First-principles data

DFT (PBE) predicts that the point defect Al_Ge in Mn₃Ge (P6₃/mmc, No. 194) (1 in 6) has an a-axis length of 5.166 Å, a lattice parameter c of 4.174 Å, an avg. dopant–NN distance (12 neighbors) of 2.593 Å and a volumetric strain based on volume per atom of 0.247 %.
optB88-vdW predicts that a (010) slab of CoPtGeSi (Pmc2₁, No. 26) (18.1 Å film) (remark: doubtful: it includes the strain energy of another functional's geometry) has a surface energy per unit area of 1.87 J/m².